Computed values

Task: estimate the DFT-r2SCAN result for the (111) facet of Zr3Si in P42/n, #86.
Answer: γ_surf 1.95 J m⁻²

Q: What does DFT-r2SCAN give for the (001) facet of Li6Ca3MgP2N8 in P1, #1 (remark: may be polar)?
A: The γ_surf is 1.32 J m⁻².

Task: estimate the DFT-r2SCAN result for the (112) surface of Zn2(NH2)F3 in C2.
Answer: γ_surf 0.45 J m⁻²

Task: estimate the DFT-r2SCAN result for the (211) surface of LuCoC2 in Amm2 (no spin).
Answer: γ_surf 2.04 J m⁻²

Task: estimate the DFT-r2SCAN result for the (010) facet of Hf7AsO16 in P1, #1.
Answer: γ_surf 1.35 J m⁻²

Task: estimate the r2SCAN+rVV10 result for the (110) facet of Rb2CoSe2 in Ibam, #72.
Answer: γ_surf 0.30 J m⁻²

Task: estimate the DFT-r2SCAN result for the (2-1-13) facet of Na8Ta9N18 in P-31m, #162.
Answer: γ_surf 0.80 J m⁻²

Task: estimate the r2SCAN+rVV10 result for the (100) surface of PtTlPb in P4/mbm.
Answer: γ_surf 0.62 J m⁻²

Q: What does DFT-r2SCAN give for the (100) surface of TlLa2AlTa2O10 in C2/c (remark: may be polar)?
A: The γ_surf is 1.34 J m⁻².

Q: What does DFT-r2SCAN give for the (10-14) surface of HoAl3 in R-3m?
A: The γ_surf is 1.34 J m⁻².

Q: What does DFT-r2SCAN give for the (010) facet of MgNiIr4Zn2 in Pmm2, #25?
A: The γ_surf is 1.73 J m⁻².

Q: What does DFT-r2SCAN give for the (10-14) facet of C53O in R3m, #160 (remark: may be polar)?
A: The γ_surf is 3.89 J m⁻².